Simulation summary

When ion-pair production in the gas phase (e + Te(CF3)Cl → Te(CF3)⁺ + Cl⁻ + e) is calculated with B2GP-PLYP-D3(BJ)//ωB97X-D3(BJ) (remark: not checked against measurements), the thermochemical threshold energy at 0 K is 8.18 eV.

We ran PBE0-D3(BJ)//ωB97X-D3(BJ) on the gas-phase reaction e + AgCl(N2) → Ag(N2) + Cl⁺ + 2e (remark: not checked against measurements; a ligand is only loosely held, with no true bond) and found that its thermochemical threshold energy at 0 K is 16.60 eV.